Simulation summary

Nb4WCr3N4 (Amm2, no. 38), neutral Cr vacancy (14-fold site), 24-atom simulation cell, with respect to the elemental phases by MACE-MPA-0 (machine-learned potential) -> E_f 2.4 eV